Simulation summary

Formula  Space group  Theory  Result
KFeBP2O8(OH)  P21/c  r²SCAN+U  enthalpy of formation -2.3 eV atom⁻¹
La3CoPt  P21/c  r2SCAN  average atomic basin volume of lanthanum from Bader analysis 25.7 Å^3; average atomic basin volume of cobalt from Bader analysis 20.3 Å^3; average atomic basin volume of platinum from Bader analysis 34.1 Å^3